DFT results

NiRb2As2 [Cmcm], element: Ni | r2SCAN+U (U by linear response) | DFT+U electronic band gap (r2SCAN functional, own Hubbard U, V omitted): 1.49 eV